formula; system; theory; remark; bond length Co-H [Å]; shortest bond length Co-Co [Å]; longest bond length Co-Co [Å]; bond length Co-Si (to the adsorbate) [Å]
adsorbate-free Co(0001); "surface Co atom (bonded to H and 9 Co, and to Si of the adsorbate; 0.1 Å above the adsorbate-free surface's top heavy atom; one of 3 alike) beside the adsorbed product of the step SiH3* → SiH2* + H* (earlier: SiH4 dissociates at its bond to H), coverage 1.19 per nm²"; r²SCAN+rVV10; the product may have lower forms; 1.68; 2.44; 2.56; 2.25